Q: What does r2SCAN + one-dimensional multiphonon theory with HSE06 coupling give for the Hf self-interstitial (Hfᵢ) in baddeleyite-type HfO₂ (total magnetic moment 0 μB for q = +2 and 1 μB for q = +1) (remark: a lower electronic state was found; from an extrapolated curve; near or past the s-wave limit, so it only shows fast capture; such values missed their lab check badly, and real capture can be far faster)?
A: The electron capture cross section by direct multiphonon emission at 300 K for the defect in charge state +2 is 1.9e-13 cm².